| crystal | symmetry | case | method | closest magnesium–sulfur distance, charge state +2 [Å] |
|---|---|---|---|---|
| wurtzite cadmium sulfide | P6₃mc, #186 | magnesium at an interstitial site (Mgᵢ) | r2SCAN+rVV10 | 2.59 |